According to r²SCAN, tetragonal Sr₃Al₁₀Si₂ in I4/mmm has a K0 of 60 GPa.
According to PBEsol, Zr3V2Si3C in P63/mcm has a K0 of 181 GPa.
According to r²SCAN+rVV10, LaGeSe3 in P21/c has a K0 of 47 GPa.
According to r²SCAN, monoclinic Al₇O₉ in C2/m has a K0 of 129 GPa.
According to r²SCAN+rVV10, orthorhombic Ba₃Zr₂S₇ in Cmcm has a K0 of 60 GPa.
At the r²SCAN+D4 level, monoclinic vanadium pentoxide (V₂O₅) in C2/m shows a K0 of 31 GPa. Experimentally, V2O5 (Pmmn) has a bulk modulus of 50 GPa.
According to r²SCAN, orthorhombic Ba₃Cu₄Si₂ in Cmmm has a K0 of 46 GPa.
According to r²SCAN, Ra4RuO6 in I4/mmm has a K0 of 84 GPa.
At the r²SCAN level, tetragonal Ni₃Pd in P4/mmm shows a K0 of 207 GPa.
According to r²SCAN+rVV10, orthorhombic SrGdCuSe₃ in Pnma has a K0 of 53 GPa.
According to r²SCAN, Na2Ru2O7 in Ima2 has a K0 of 128 GPa.
At the r²SCAN+rVV10 level, tetragonal PbSnTe₂ in P4/m shows a K0 of 20 GPa.
According to r²SCAN, Tc3Ge5 in Pnna has a K0 of 185 GPa.
At the r²SCAN+rVV10 level, orthorhombic CsZr₁₂Si₁₂Sb₈Te₄ in Fmmm shows a K0 of 46 GPa.
According to r²SCAN, monoclinic Ag₂Nb₂VO₇F₃ in P2₁ has a K0 of 49 GPa.
According to r²SCAN, Sc5Rh2 in C2/c has a K0 of 83 GPa.
At the r²SCAN level, Y2Mn2O7 in Fd-3m shows a K0 of 211 GPa.
According to r²SCAN+U, orthorhombic AlTi₁₅O₃₂ in Cmmm has a K0 of 233 GPa.
According to r²SCAN+rVV10, ErBiS3 in Pnma has a K0 of 65 GPa.
At the r²SCAN+rVV10 level, triclinic CdCO₂I₂ in P1̄ shows a K0 of 14 GPa.
At the r²SCAN level, orthorhombic Rb₂CaCdF₆ in Pmc2₁ shows a K0 of 56 GPa.
At the r²SCAN+rVV10 level, tetragonal barium hydride iodide (BaHI) in P4/nmm shows a K0 of 30 GPa.
At the r²SCAN level, orthorhombic TiRu₂OsAl₂ in Pmma shows a K0 of 233 GPa.
At the r²SCAN+D4 level, monoclinic LiVO₂(OH)₂ in P2₁ shows a K0 of 34 GPa.
At the r²SCAN level, tetragonal ScTiCN in P4/mmm shows a K0 of 233 GPa.
At the r²SCAN level, Mn3Fe9Co in P1 shows a K0 of 131 GPa.
According to r²SCAN+rVV10, hexagonal Ca₃Mg₂As₃ in P6₃/mcm has a K0 of 51 GPa.
At the r²SCAN level, trigonal ScRh₃Au₂ in P3̄m1 shows a K0 of 180 GPa.
At the PBEsol level, Ti3P-type Ta₃Si shows a K0 of 220 GPa.
According to r²SCAN, calciotantite (CaTa₄O₁₁) has a K0 of 189 GPa.
According to r²SCAN, monoclinic CaHf₂N₃ in C2/m has a K0 of 215 GPa.
According to r²SCAN+D4, niobium trisulfide-I in P1̄ has a K0 of 43 GPa.